DFT results

Compound & Space group & Case & Theory & Result \\
\hline
V6W5Mo & Immm & (001) surface, slab thickness = 6.4 Å & PBEsol & E_surf 3.32 J/m^2 \\
Ta3In & - & (110) film, about 7 Å thick, with Mg for the outermost In & r²SCAN & calculated energy band gap 0.00 eV \\
Ti2TaMo3 & P3m1 & (11-20) surface, slab thickness = 4.5 Å & r2SCAN+SOC & average DOS within approximately ±0.2 eV of the Fermi level 1.635 states/eV per atom \\
Mg4PtSi2 & R-3m & (11-20) surface, 4.4 Å film & r²SCAN & average nearest-neighbor distance ⟨d_NN⟩ 2.527 angstrom; film thickness measured between the outermost atomic centers 2.275 angstrom; shortest interatomic distance 2.381 angstrom \\